{"compound": "Mg-Zr-Ru-Ag compound MgZrRuAg", "space_group": "#99", "method": "DFT (PBEsol)", "D(E) averaged from about 0.2 eV below to about 0.2 eV above EF [states/eV per atom]": 0.550, "avg. Fermi velocity vF [10⁵ m/s]": 4.125, "VRH shear modulus G [GPa]": 44.63, "polycrystalline Young's modulus (Hill) [GPa]": 117.3, "elastic constant C11 [GPa]": 180.5, "elastic constant C12 [GPa]": 79.43}
{"compound": "Ta3Nb2CN4", "space_group": "P-6m2", "method": "vdW-DF2", "D(E) averaged from about 0.2 eV below to about 0.2 eV above EF [states/eV per atom]": 0.297}
{"compound": "Al2Sn2Se3S", "space_group": "#42", "system": "-4.5% strain applied along the [010] axis", "method": "DFT (r2SCAN)", "D(E) averaged from about 0.2 eV below to about 0.2 eV above EF [states/eV per atom]": 0.226, "strain-induced change in total energy [meV/atom]": 5.632, "uniaxial stress (tension positive) [GPa]": -1.789}
{"compound": "Ni-Cu-Ga compound Ni2CuGa", "space_group": "#123", "system": "cell parameters taken from Pt2CuGa", "method": "AM05", "D(E) averaged from about 0.2 eV below to about 0.2 eV above EF [states/eV per atom]": 0.369, "maximum local spin moment [Bohr magnetons]": 0.000}
{"compound": "SrO4", "space_group": "P2/m", "method": "r²SCAN+rVV10", "D(E) averaged from about 0.2 eV below to about 0.2 eV above EF [states/eV per atom]": 1.143}
{"compound": "Ni-Cu compound NiCu3", "space_group": "#65", "method": "DFT (PBEsol)", "D(E) averaged from about 0.2 eV below to about 0.2 eV above EF [states/eV per atom]": 0.545, "avg. Fermi velocity vF [10⁵ m/s]": 4.573, "directionally averaged bare plasma frequency [eV]": 6.004, "direction-averaged ρλ [10⁻¹⁶ Ω m²]": 7.929}
{"compound": "Ta-Co-Ga compound TaCo2Ga", "space_group": "#225", "method": "DFT (r2SCAN)", "D(E) averaged from about 0.2 eV below to about 0.2 eV above EF [states/eV per atom]": 0.195, "avg. Fermi velocity vF [10⁵ m/s]": 5.043, "spin polarisation in the vicinity of the Fermi level [%]": 99.59, "maximum local spin moment [Bohr magnetons]": 1.152}
{"compound": "V7Ge", "space_group": "Pm-3", "method": "rVV10", "D(E) averaged from about 0.2 eV below to about 0.2 eV above EF [states/eV per atom]": 1.004}
{"compound": "V4SnC2Se", "space_group": "#187", "method": "DFT-LDA", "D(E) averaged from about 0.2 eV below to about 0.2 eV above EF [states/eV per atom]": 0.730}
{"compound": "ZrHfN2 (zirconium hafnium nitride)", "space_group": "#166", "method": "SCAN+rVV10", "D(E) averaged from about 0.2 eV below to about 0.2 eV above EF [states/eV per atom]": 0.301, "avg. Fermi velocity vF [10⁵ m/s]": 8.555}
{"compound": "Zn3Si (zinc silicide)", "space_group": "#25", "system": "cell parameters taken from Cu3Si", "method": "HISS", "D(E) averaged from about 0.2 eV below to about 0.2 eV above EF [states/eV per atom]": 0.249, "avg. Fermi velocity vF [10⁵ m/s]": 11.88}
{"compound": "TiCoGe (titanium cobalt germanide)", "space_group": "#189", "system": "-2.4% strain applied along the [11-20] axis", "method": "DFT-LDA", "D(E) averaged from about 0.2 eV below to about 0.2 eV above EF [states/eV per atom]": 0.844, "maximum local spin moment [Bohr magnetons]": 0.002}
{"compound": "CuF (copper fluoride)", "space_group": "#139", "method": "rVV10", "D(E) averaged from about 0.2 eV below to about 0.2 eV above EF [states/eV per atom]": 0.599, "avg. Fermi velocity vF [10⁵ m/s]": 1.867, "spin polarisation in the vicinity of the Fermi level [%]": -45.12, "maximum local spin moment [Bohr magnetons]": 0.089}
{"compound": "PtPdSi", "space_group": "P4/nmm", "method": "optB86b-vdW", "D(E) averaged from about 0.2 eV below to about 0.2 eV above EF [states/eV per atom]": 0.160}
{"compound": "Zr-In-Al compound Zr2InAl", "space_group": "#119", "method": "rev-vdW-DF2", "D(E) averaged from about 0.2 eV below to about 0.2 eV above EF [states/eV per atom]": 0.604, "avg. Fermi velocity vF [10⁵ m/s]": 3.213}
{"compound": "CuNb2Sb3 (copper niobium antimonide)", "space_group": "#115", "method": "rev-vdW-DF2", "D(E) averaged from about 0.2 eV below to about 0.2 eV above EF [states/eV per atom]": 0.586}
{"compound": "SrCaPt2Ga", "space_group": "Imm2", "method": "SCAN+rVV10", "D(E) averaged from about 0.2 eV below to about 0.2 eV above EF [states/eV per atom]": 0.357}
{"compound": "BaAg2P2", "space_group": "I4/mmm", "method": "MS1", "D(E) averaged from about 0.2 eV below to about 0.2 eV above EF [states/eV per atom]": 0.218}
{"compound": "PtAuAl2", "space_group": "Fm-3m", "system": "on the lattice of PtPdAl2", "method": "DFT (r2SCAN)", "D(E) averaged from about 0.2 eV below to about 0.2 eV above EF [states/eV per atom]": 0.220, "avg. Fermi velocity vF [10⁵ m/s]": 12.30}
{"compound": "Ta-Cr-Mn compound Ta2Cr3Mn", "space_group": "#166", "system": "cell parameters taken from Ta2V3Mn", "method": "SOGGA", "D(E) averaged from about 0.2 eV below to about 0.2 eV above EF [states/eV per atom]": 1.574}
{"compound": "ScPdSi (scandium palladium silicide)", "space_group": "#194", "system": "cell parameters taken from LaPdSi", "method": "hybrid DFT (HSE06)", "D(E) averaged from about 0.2 eV below to about 0.2 eV above EF [states/eV per atom]": 0.526}
{"compound": "La-Y-Pt-Pd compound LaYPtPd", "space_group": "#216", "method": "vdW-DF-C09", "D(E) averaged from about 0.2 eV below to about 0.2 eV above EF [states/eV per atom]": 0.709, "avg. Fermi velocity vF [10⁵ m/s]": 5.659}
{"compound": "CaYB2O6", "space_group": "#148", "system": "cell parameters taken from BaYB2O6", "method": "BLYP", "remark": "doubtful: the average over energy may be far from the value at the Fermi level itself, and can even change the other way", "D(E) averaged from about 0.2 eV below to about 0.2 eV above EF [states/eV per atom]": 0.838}
{"compound": "Hf2GaC (hafnium gallium carbide)", "space_group": "#194", "method": "mBEEF", "D(E) averaged from about 0.2 eV below to about 0.2 eV above EF [states/eV per atom]": 0.270}